1. La8PtZn2 in C2/m: DFT (r2SCAN) Fermi-level density of states g(EF) in the presence of SOC 0.96 per eV per atom, cohesive energy with SOC 3.88 eV/atom
2. Ag₄Zn₃In in Immm, no. 71: DFT (r2SCAN) 5p-projected electron count per In site in the occupied bands 2.9, occupied In 5p band center relative to the Fermi level -3.72 eV
3. Li₃LuS₃ in R3̄, no. 148: r2SCAN shifted to the HSE06 gap long-wavelength index of refraction 2.13, ε∞ 4.54, refractive index at 589 nm 2.21, static electronic birefringence 0.012, double refraction for 589 nm light 0.015, Abbe coefficient 20
4. Rb3(B12H12)I in R-3m: DFT (r2SCAN) 4p-projected electron count per Rb site in the occupied bands 6.0, DOS-weighted average of E − E_VBM over occupied Rb 4p states -9.46 eV, 2p-projected electron count per B site in the occupied bands 2.4, 1s-projected electron count per H site in the occupied bands 1.0, DOS-weighted average of E − E_VBM over occupied H 1s states -3.13 eV, 5p-projected electron count per I site in the occupied bands 5.7
5. MgCl₂·4H₂O in Pbcn, no. 60: r2SCAN+rVV10 electron density-of-states effective mass 0.44 m0, effective density of states in the conduction band at 300 K 7.3e+18 cm⁻³, energy separation between the two lowest conduction bands 1.37 eV, hole eff. mass 5.7 m0, hole density-of-states effective mass 10 m0, Nv at 300 K 8.1e+20 cm⁻³
6. SrLaPtAu in Amm2, no. 38: DFT (r2SCAN) L* (CIELAB colour) 67, a* -2, CIELAB b* -9, C* 9
7. Na₄SrSi₃O₉ in R32, no. 155: DFT (r2SCAN) energy offset between the first and second valence bands 0.01 eV
8. CaSn(AsO4)2 in C2/m: r2SCAN shifted to the HSE06 gap photon energy at which the direct absorption coefficient reaches 1 μm⁻¹ 4.85 eV, calculated absorption onset relative to the band gap 0.53 eV, photon energy at which the direct absorption coefficient reaches 10 μm⁻¹ 5.94 eV, direct absorption coefficient at 589 nm 0.00 per μm, ideal solar conversion efficiency of a 0.5 micron thick PV cell without phonon-assisted absorption 0.0 %
9. Fe₂PdAu in P4/mmm, no. 123: DFT (r2SCAN) heat of formation 0.0 eV/atom
10. K₂Cl₃F₆ in P1̄, no. 2: DFT (r2SCAN) Bader partial charge averaged over K sites 0.92 e, Bader partial charge averaged over Cl sites 0.51 e, Bader partial charge averaged over F sites -0.56 e
11. Mg₅Ag₄Ge in P4/mmm, no. 123: DFT (r2SCAN) distance between the nearest magnesium and silver atoms 2.86 Å, distance between the nearest magnesium and germanium atoms 2.89 Å
12. Sr₂MnNbO₆ in I4/mmm, no. 139: r2SCAN+U electron eff. mass (ab plane) 0.36 m0
13. RbGaHfSe₃ in P2₁/m, no. 11: r2SCAN+rVV10 shifted to the HSE06 gap real part of the refractive index at 589 nm with the electric field 28° off the a axis 2.69, principal refractive index at 589 nm (axis inclined 39° to c) 4.18, refractive index at 589 nm for light polarized along b 4.62
14. LaScPt in P4/nmm: DFT (r2SCAN) plasma frequency 4.08 eV, rms electron group velocity at EF 3.91 ×10⁵ m/s, ρ0 × λ 12.1 ×10⁻¹⁶ Ω m², lowest plasma frequency ωp 3.44 eV, largest intraband plasma frequency 5.11 eV, ρλ along the most favorable axis 8.03 ×10⁻¹⁶ Ω m²
15. AgMnTe₂ in R3̄m, no. 166: DFT (r2SCAN) heat of formation -0.3 eV/atom
16. YPu₂F₈ in C2/m, no. 12: DFT (r2SCAN) Fermi-level density of states g(EF) in the presence of SOC 0.73 per eV per atom